Computed values

With PBEsol, we obtain for Sc₂CuO (#160) a density of states within about 0.2 eV of the Fermi energy of 0.795 states/eV per atom and a mean Fermi speed of 2.306 10⁵ m/s.

With HSE06, we obtain for PdCrHf₂ (#225) a density of states within about 0.2 eV of the Fermi energy of 0.430 states/eV per atom, a mean Fermi speed of 3.161 10⁵ m/s, a Hill shear modulus of 66.50 GPa, a Young's modulus (Voigt–Reuss–Hill average) of 174.8 GPa, a single-crystal elastic constant C11 of 285.3 GPa and a single-crystal elastic constant C12 of 92.07 GPa.

With HSE06, we obtain for ZnTa₄C₂P (#187) a density of states within about 0.2 eV of the Fermi energy of 0.244 states/eV per atom, a Hill shear modulus of 145.3 GPa, a Young's modulus (Voigt–Reuss–Hill average) of 353.0 GPa, a single-crystal elastic constant C11 of 403.2 GPa, a single-crystal elastic constant C12 of 100.0 GPa and a single-crystal elastic constant C13 of 129.6 GPa.

Calculations on Ga₂Mg₆N (#225) with r²SCAN yield a density of states within about 0.2 eV of the Fermi energy of 0.409 states/eV per atom.

Calculations on Ga₃IrLa (#107) with r²SCAN yield a density of states within about 0.2 eV of the Fermi energy of 0.554 states/eV per atom, an orientationally averaged unscreened plasma frequency of 4.894 eV, a bare in-plane plasma frequency ωp,ab of 5.329 eV, a c-axis Drude plasma frequency of 3.883 eV, a (ρλ)_avg over directions of 12.53 10⁻¹⁶ Ω m² and a (ρλ)_ab of 10.27 10⁻¹⁶ Ω m².

With HSE06, we obtain for Zr₂Nb (#191) (on the lattice of HfZr2) a density of states within about 0.2 eV of the Fermi energy of 0.972 states/eV per atom and a mean Fermi speed of 3.977 10⁵ m/s.

With SCAN, we obtain for Sb₂GaN₂As (#156) (on the lattice of In2GaN2As) a density of states within about 0.2 eV of the Fermi energy of 0.352 states/eV per atom.

Calculations on PtVTi₂ (#123) with rev-vdW-DF2 yield a density of states within about 0.2 eV of the Fermi energy of 0.887 states/eV per atom and a mean Fermi speed of 3.441 10⁵ m/s.